| Compound | Case | Method | Remark | Average interfacial Mo-Si bond length (added atoms to substrate) [Å] |
|---|---|---|---|---|
| bcc Mo(100) with one adsorbed Si atom per cell | 159 Å² surface cell | DFT-r2SCAN | the bare face reconstructs in this cell | 2.57 |